DFT results

With DFT (r2SCAN), we obtain for Cu at the Σ17 (530)[001] symmetric tilt grain boundary in bcc Mo (substituting on the most open Mo site, one solute atom per 0.87 nm²) (remark: this method missed its lab check) a segregation energy from a substitutional site in bulk Mo (negative if bound) of -0.25 eV.